Simulation summary

With RPBE, we obtain for the (110) face of Co2ZnSn [#123] (4.3-Å-thick slab) a density of states within about 0.2 eV of the Fermi level of 1.255 states/eV per atom, a spin polarisation near the Fermi level of -64.22 % and a largest spin moment on one atom of 1.363 μB.
Calculations on a film, in (001) orientation, of LaSe (lanthanum monoselenide) (approx. thickness 9 Å, Lu instead of the outermost La) with PBE yield a work function of 3.11 eV.
Calculations on PdAu [#166] with PBE (remark: doubtful) yield a density of states within about 0.4 eV of the Fermi level of 0.672 states/eV per atom.
Calculations on N substituting for O in NaNbO3 [R3c] (16.7% N) with optB86b-vdW yield a net spin moment of the cell of 1 μB and a largest spin moment on one atom of 0.495 μB.